DFT results

Crystal  Case  Method  Remark  Result
the second transition state in the aqueous cleavage of the Si-N bond of Si(NH2)3-NHCH3 (a cluster model of SiCN) by OH⁻  3 further explicit waters, etchant at 1 mol/L, associative path; at this point: H transfer  B3LYP-D4/C-PCM  -  length of the Si–N bond to the leaving group 1.928 Å; imaginary frequency (absolute value) 732 1/cm
pair of neutral Na and K atoms in vacuum  energy: CM frame, scattering: classical, potential: repulsive part, state: lowest found  scalar-relativistic ωB97M-V  not checked against measurements  transport cross-section σtr at E = 100 eV 2.93 Å²; transport cross-section σtr at E = 300 eV 1.49 Å²; transport cross-section σtr at E = 1000 eV 0.683 Å²; transport cross-section σtr at E = 3000 eV 0.277 Å²
Ti(0001) with adsorbed HfCl4 and no other surface species or termination layer  adsorbed as the whole molecule, 0.84 per square nanometre  rev-vdW-DF2  the program warned about an electronic state; may include a change of the slab's magnetic state; at best metastable, as a reacted form is lower in r2SCAN+rVV10  shortest bond from adsorbate Hf to surface Ti 2.55 Å
amorphous In-Zn-O with In:Zn = 1:3  Zn atom (bonded to 4 O at 1.93 to 2.06 Å), defect-free, melt-quenched sample 2  r2SCAN  such values missed their lab check; a learned potential made the glass  ⁶⁷Zn quadrupole coupling constant (C_Q) 12.7 MHz; EFG tensor asymmetry 0.73